| Formula | System | Method | Electron effective mass [m0] |
|---|---|---|---|
| BiGeScTe4 | isolated sheet, under an in-plane biaxial strain of +1% | mTASK | 0.49 |